DFT results

## In3CuCa3Si2 (P-62m), (10-10) face, slab thickness = 18.7 Å
PBEsol results
near-Fermi-level density of states (DOS, window half-width ≈ 0.2 eV): 0.334 states/eV per atom

## InPtMg (F-43m)
HSE06 results
near-Fermi-level density of states (DOS, window half-width ≈ 0.2 eV): 0.388 states/eV per atom
average Fermi velocity: 10.49 10⁵ m/s